Within transition-state theory on rev-vdW-DF2//r2SCAN+rVV10, the reaction aniline → NHPh* + H* (by N-H scission, with the H going to the surface's O) on molybdenum (110) surface with an ordered (2×1) oxygen adlayer in three-fold hollows at half-monolayer coverage (A = 1.12 nm², P = 10 Pa) (remark: this method missed its lab check on sticking probabilities; with estimated vibrations) is found to have a lg(k/s⁻¹) for the reaction starting from the adsorbed state, 250 °C of 6.3.

The reaction O-[C5H13O2Si]* + Ru(EtCp)(dmpd) → O-Ru(EtCp)* + [C5H13O2Si]dmpd (Ru(EtCp)(dmpd) = (2,4-dimethylpentadienyl)(ethylcyclopentadienyl)ruthenium) at a full inhibitor layer of trimethoxy(propyl)silane (bound by Si(nPr)(OMe)3 + H* → SiC5H13O2* + CH4O; 2.8 per nm²), less one molecule per cell, on a-SiO2 (4.1 OH/nm²) (A = 1.45 nm², P = 10 Pa) was studied in transition-state theory on rev-vdW-DF2//r2SCAN+rVV10 (remark: not checked against measurements; a higher saddle may lie on the way; from a constrained structure, not a true saddle; one patch of a glass that a learned potential made; the slab has a lower form; with estimated vibrations), where its lg(k/s⁻¹) for the reaction starting from the adsorbed state, 250 °C equals -15.4.